DFT results

| Formula | Symmetry | Method | Calculated onset above band gap [eV] | Onset of direct absorption at 10 per μm [eV] | Direct absorption at 589 nm [per μm] | Efficiency of an ideal solar cell 0.5 μm thick by direct absorption [%] |
|---|---|---|---|---|---|---|
| RuSrF6 | #5 | r²SCAN shifted to the HSE06 gap | 0.01 | 6.11 | 0.00 | 2.7 |